Computed values

r²SCAN gives Mo₅Zr (Cmmm) a λ of 0.249 and a 300 K electron mean free path of 15.90 nm.

r²SCAN gives LaN₂ (C2/c) a λ of 0.490 and a 300 K electron mean free path of 4.623 nm.